Computed values

Formula, Functional, Energy cost of moving from the fcc to the hcp hollow [eV]
isolated Pt adatom on Ni(111) under 1.5% biaxial tensile strain, RPBE, 0.032